First-principles data

MnPt2Ni8 [C2/m]; HSE06; calculated band gap 0.00 eV
Ge3C2 [I-4m2], cell parameters taken from Si3C2; r2SCAN; calculated band gap 0.00 eV
Li2HgSiS3Se [Cm]; HSE06; calculated band gap 2.63 eV
SrAg6As2 [P4/mmm], pressurized to 12 GPa; vdW-DF2; calculated band gap 0.00 eV
AlB2-type TaB2 [P6/mmm], +1.2% shear strain between [0001] and [11-20]; HSE06; calculated band gap 0.00 eV; vs observed: unstrained TaB2 (P6/mmm): band gap 0 eV (metallic, no gap)
CaAsF [Cmcm]; PBEsol; calculated band gap 0.00 eV
LaPtPO [P4/nmm]; HSE06; calculated band gap 0.00 eV
NaTmSe2 [R-3m]; PBEsol; calculated band gap 0.00 eV
Nb6GaSn [Pm-3], cell parameters taken from Nb6GaGe; HSE06; calculated band gap 0.00 eV
C4H4I2HgN2 [C2/c], on the lattice of C4H4Br2HgN2; HSE06+D3(BJ); calculated band gap 1.93 eV
In5P4Sb [I-4m2], uniaxially strained by +0.75% along [001]; r2SCAN; calculated band gap 0.39 eV
Ca2AuO2I [R-3m], +1.5% biaxial strain in the (10-10) plane; r2SCAN; calculated band gap 2.46 eV